We ran r2SCAN+rVV10 on a 2-atom Cu cluster on Si(111), with one CH3 on each top Si atom (lowest form found, unreacted with the surface) (remark: this method missed its lab check; an atom lies within the surface; may include a change of the surface itself; includes the cost of raising sunken adatoms to the surface) and found that its energy gain per atom on clustering of isolated adatoms (positive if clustering is favourable) is -0.74 eV and its energy required to detach a single atom from the cluster onto the bare surface as an isolated adatom is -1.49 eV.
We ran PBEsol on a cluster of 5 Ag atoms on a single layer of 1T-HfS2 (most stable configuration found, no reaction with the surface) (remark: the same calculation in r2SCAN+rVV10 missed its lab check) and found that its energy gain per atom on clustering of isolated adatoms (positive if clustering is favourable) is 0.29 eV, its energy required to detach a single atom from the cluster onto the bare surface as an isolated adatom is 0.20 eV, its energy per atom above the bulk-metal reference is 1.10 eV, its average binding energy per atom of the supported cluster, free-atom reference (positive = bound) is 1.98 eV and its energy to split into supported clusters of 3 and 2 atoms is 0.96 eV.
When the clean NiAl(110) surface with an adsorbed Mo_5 cluster (most stable configuration found, no reaction with the surface) is calculated with r2SCAN+rVV10 (remark: this method missed its lab check), the energy gain per atom on clustering of isolated adatoms (positive if clustering is favourable) is 1.36 eV, the energy required to detach a single atom from the cluster onto the bare surface as an isolated adatom is 0.89 eV, the energy per atom above the bulk-metal reference is 1.80 eV and the average binding energy per atom of the supported cluster, free-atom reference (positive = bound) is 4.19 eV.
We ran HSE06+D3(BJ)//r2SCAN+rVV10 on the clean InP(110) surface with an adsorbed Cu_6 cluster (most stable configuration found, no reaction with the surface) (remark: the same calculation in r2SCAN+rVV10 missed its lab check; an atom lies within the surface; may include a change of the surface itself; includes the cost of raising sunken adatoms to the surface; rests on an intact structure that is metastable against reacting with the surface; the program warned about an electronic state) and found that its energy gain per atom on clustering of isolated adatoms (positive if clustering is favourable) is 0.51 eV.
We ran RPBE on a 6-atom Co cluster on Ru(0001) (lowest form found, unreacted with the surface) (remark: the same calculation in r2SCAN+rVV10 missed its lab check) and found that its energy gain per atom on clustering of isolated adatoms (positive if clustering is favourable) is 0.39 eV, its energy required to detach a single atom from the cluster onto the bare surface as an isolated adatom is 0.66 eV, its energy per atom above the bulk-metal reference is 0.42 eV, its average binding energy per atom of the supported cluster, free-atom reference (positive = bound) is 3.93 eV, its energy to split into supported clusters of 4 and 2 atoms is 1.17 eV and its energy to split into supported clusters of 3 and 3 atoms is 0.82 eV.
We ran HSE06+D3(BJ)//r2SCAN+rVV10 on 4-atom Pt cluster on a free-standing MoS2 monolayer with 1/16 of the top-layer S atoms removed (most stable configuration found, no reaction with the surface) (remark: the same calculation in r2SCAN+rVV10 missed its lab check; each separated part has a vacancy of its own) and found that its energy gain per atom on clustering of isolated adatoms (positive if clustering is favourable) is -1.45 eV and its energy to split into supported clusters of 2 and 2 atoms is -0.68 eV.
We ran RPBE on Sn_5 cluster adsorbed on bare tetragonal W2N(001) adopting the β-Mo2N structure (most stable configuration found, no reaction with the surface) (remark: the same calculation in r2SCAN+rVV10 missed its lab check; the surface is metastable, as it has a lower form; the flat form isn't level) and found that its energy gain per atom on clustering of isolated adatoms (positive if clustering is favourable) is -0.24 eV, its energy required to detach a single atom from the cluster onto the bare surface as an isolated adatom is -0.21 eV, its average binding energy per atom of the supported cluster, free-atom reference (positive = bound) is 3.69 eV and its energy to split into supported clusters of 3 and 2 atoms is 0.52 eV.
When the clean AlN(10-10) surface with an adsorbed Ta_2 cluster (most stable configuration found, no reaction with the surface) is calculated with HSE06+D3(BJ)//r2SCAN+rVV10 (remark: the same calculation in r2SCAN+rVV10 missed its lab check; rests on an intact structure that is metastable against reacting with the surface), the energy gain per atom on clustering of isolated adatoms (positive if clustering is favourable) is 0.59 eV, the energy required to detach a single atom from the cluster onto the bare surface as an isolated adatom is 1.19 eV and the average binding energy per atom of the supported cluster, free-atom reference (positive = bound) is 5.19 eV.